DFT-PBEsol run on nickeline (nickel arsenide), (10-10) slab, 6.2 Å film finished: specific surface energy = 1.08 J m-2
DFT-r2SCAN run on C49 zirconium disilicide (001) surface, 3.7 Å film (remark: doubtful: it includes the strain energy of another functional's geometry) finished: specific surface energy = 1.62 J m-2
PET-OMat-S (machine-learned potential) run on rocksalt niobium carbide (001) surface, 4.5 Å film finished: specific surface energy = 1.36 J m-2; vs measured: NbC (Fm-3m): mean surface energy 2.35 J/m²
DFT-PBEsol run on hexagonal sodium bismuthide (0001) surface in P63/mmc, 8.4 Å film finished: specific surface energy = 0.36 J m-2
PET-OMat-S (machine-learned potential) run on Cs2PdF6 (cesium palladium fluoride) in Fm-3m, (110) slab, 6.3 Å film finished: specific surface energy = 0.13 J m-2
DFT-PBEsol run on intermetallic PtNiCu2 (010) surface in Cm, 5.3 Å film finished: specific surface energy = 2.20 J m-2
DFT (LDA) run on TiGeO4 (001) surface in I41/a, 7.7 Å film (remark: doubtful: it includes the strain energy of another functional's geometry) finished: specific surface energy = 1.02 J m-2
MEAM (force field) run on Co3Ni2 in C2/m, (001) surface, 3.9 Å film finished: specific surface energy = 2.15 J m-2
PET-OMat-S (machine-learned potential) run on EuTe (europium telluride) in Fm-3m, (001) slab, 12.7 Å film finished: specific surface energy = 0.30 J m-2
Stillinger-Weber (force field) run on Zn6SSe5 (010) surface in Cm, 18.1 Å film finished: specific surface energy = 0.96 J m-2
WC run on TiNbC2 (titanium niobium carbide) in P4/mmm, (110) slab, 11.0 Å film (remark: doubtful: it includes the strain energy of another functional's geometry) finished: specific surface energy = 1.69 J m-2
PBEsol+D3(BJ) run on AgBiS2 in R-3m, (11-20) surface, 4.1 Å film (remark: doubtful: it includes the strain energy of another functional's geometry) finished: specific surface energy = 0.38 J m-2
DFT (LDA) run on Na2Te (sodium telluride) in Fm-3m, (110) slab, 12.9 Å film (remark: doubtful: it includes the strain energy of another functional's geometry) finished: specific surface energy = 0.33 J m-2
DFT-PBE run on orthorhombic perovskite lanthanum scandate (100) surface, 5.8 Å film (remark: doubtful: it includes the strain energy of another functional's geometry) finished: specific surface energy = 1.09 J m-2
DFT-r2SCAN run on KO3Cl in Pnma, (100) surface, 6.9 Å film (remark: doubtful: it includes the strain energy of another functional's geometry) finished: specific surface energy = 0.12 J m-2
DFT (LDA) run on CdZn2SSe2 in Cm, (010) surface, 6.1 Å film (remark: doubtful: it includes the strain energy of another functional's geometry) finished: specific surface energy = 0.51 J m-2
rigid-ion Morse (force field) run on alpha-PbO2-type titanium dioxide (010) surface, 10.9 Å film finished: specific surface energy = 1.47 J m-2; vs measured: TiO2 (rutile, P42/mnm): mean surface energy 2.2 J/m² (calorimetry)
DFT-PBEsol run on Zn3Hg2S4Se (010) surface in Imm2, 4.0 Å film finished: specific surface energy = 0.29 J m-2
DFT (LDA) run on In4NAs3 (11-20) surface in R3m, 10.2 Å film finished: specific surface energy = 0.41 J m-2
DFT-PBE run on Al6As5P (10-10) surface in P31m, 6.0 Å film finished: specific surface energy = 0.70 J m-2
MEAM (force field) run on CsCl-type AlPt (110) surface, 15.3 Å film finished: specific surface energy = 1.85 J m-2
AM05 run on MnP-type platinum silicide (010) surface, 3.6 Å film finished: specific surface energy = 1.51 J m-2
WC run on La2Si3N4O3 (100) surface in P-421m, 3.9 Å film (remark: doubtful: it includes the strain energy of another functional's geometry) finished: specific surface energy = 1.61 J m-2
DFT-r2SCAN run on PbFCl in P63/mmc, (11-20) surface, 4.3 Å film finished: specific surface energy = 0.25 J m-2
DFT-PBE run on Zn2SSe in P63mc, (10-10) surface, 6.8 Å film finished: specific surface energy = 0.38 J m-2
PET-OMAD-S (machine-learned potential) run on intermetallic TaV4 (110) surface in C2/m, 4.1 Å film finished: specific surface energy = 2.58 J m-2
DFT-PBE run on rh-indium oxide (0001) surface, 9.8 Å film finished: specific surface energy = 1.03 J m-2
PET-OMat-S (machine-learned potential) run on InGaSb2 (indium gallium antimonide) in Pmn21, (100) slab, 6.7 Å film finished: specific surface energy = 0.40 J m-2
PET-OMat-S (machine-learned potential) run on VPtNi in Imm2, (100) surface, 6.6 Å film finished: specific surface energy = 2.40 J m-2
DFT-r2SCAN run on zincblende magnesium selenide (110) surface in F-43m, 12.6 Å film finished: specific surface energy = 0.54 J m-2
PBE+D3(BJ) run on orthorhombic Cu2GeSe3 in Imm2, (100) surface, 4.0 Å film (remark: doubtful: it includes the strain energy of another functional's geometry) finished: specific surface energy = 0.49 J m-2
DFT-r2SCAN run on Al2CS in R3m, (11-20) surface, 13.8 Å film finished: specific surface energy = 1.28 J m-2